Within rSCAN, SiGe [#160] (remark: doubtful: it includes the strain energy of another functional's geometry) is found to have an energy relative to the P4322 ordering of 1.069 meV/atom.